When HILi$_2$O (Pnma, no. 62) (applied [100]–[010] shear of +5.4%) is calculated with PBE (remark: doubtful), the distance from hydrogen to the closest atom in its first coordination shell is 0.981 Å and the largest H–ligand distance in the first coordination shell is 0.981 Å. We ran PBEsol on Li6S2HI (C2) and found that its distance from hydrogen to the closest atom in its first coordination shell is 1.838 Å and its largest H–ligand distance in the first coordination shell is 1.856 Å. When portlandite (CaH$_2$O$_2$) ((0001) in-plane biaxial strain of +4.5%) is calculated with PBE+D3(BJ) (remark: doubtful), the distance from hydrogen to the closest atom in its first coordination shell is 0.974 Å and the largest H–ligand distance in the first coordination shell is 0.974 Å.